Calculations on Ba2In2Bi5 (space group P4/mmm) with r2SCAN+rVV10 yield a N(E_F) of 0.58 per eV per atom. Calculations on La2MgCu4Si3 (space group P-4m2) with r2SCAN yield a N(E_F) of 0.42 per eV per atom. With r2SCAN, we obtain for Sr3Ru4Ga4 (space group I-43m) a N(E_F) of 0.30 per eV per atom. With r2SCAN, we obtain for CaNi2GeSi (space group I4mm) a N(E_F) of 0.56 per eV per atom. With r2SCAN, we obtain for BaNi6P2 (space group P4/mmm) a N(E_F) of 0.90 per eV per atom. With r2SCAN+rVV10, we obtain for Sr4YSe5 (space group I4/m) a N(E_F) of 0.26 per eV per atom. With r2SCAN, we obtain for Ta3Mo7 (space group C2/m) a N(E_F) of 0.46 per eV per atom. Calculations on Y2ScPd5Al2 (space group P4/mbm) with r2SCAN yield a N(E_F) of 0.61 per eV per atom. Calculations on Sc2MoRu5B2 (space group P4/mbm) with r2SCAN yield a N(E_F) of 0.57 per eV per atom. Calculations on Sr2LaSe3 (space group P-3m1) with r2SCAN+rVV10 yield a N(E_F) of 0.29 per eV per atom. With r2SCAN, we obtain for V2WFe (space group P4/mmm) a N(E_F) of 0.64 per eV per atom. With r2SCAN+U, we obtain for K2Na2NbW3O12 (space group Pmm2) a N(E_F) of 0.070 per eV per atom. With r2SCAN, we obtain for LaAu6Ga4 (space group P-6m2) a N(E_F) of 0.35 per eV per atom. Calculations on BaY2Se3 (space group P-3m1) with r2SCAN+rVV10 yield a N(E_F) of 0.39 per eV per atom. Calculations on Mn2AuGe2 (space group Pmma) with r2SCAN yield a N(E_F) of 0.37 per eV per atom. With r2SCAN, we obtain for BaPt2SnAs (space group P21/m) a N(E_F) of 0.39 per eV per atom. Calculations on Mg3Ag2Al (space group P4/mmm) with r2SCAN yield a N(E_F) of 0.26 per eV per atom. With r2SCAN, we obtain for Sr4PdPt3 (space group Pmm2) a N(E_F) of 0.15 per eV per atom. Calculations on VMnB4 (space group I-4m2) with r2SCAN yield a N(E_F) of 0.38 per eV per atom. Calculations on HfPtAu (space group P4/mmm) with r2SCAN yield a N(E_F) of 0.34 per eV per atom. Calculations on Ca3RhCu (space group Pmmn) with r2SCAN yield a N(E_F) of 0.43 per eV per atom. Calculations on Sc3Mg3In2 (space group Pmmm) with r2SCAN yield a N(E_F) of 0.63 per eV per atom. With r2SCAN, we obtain for TiNi12Ge3 (space group P4/mmm) a N(E_F) of 0.48 per eV per atom. With r2SCAN, we obtain for RhGaGe (space group Ima2) a N(E_F) of 0.41 per eV per atom.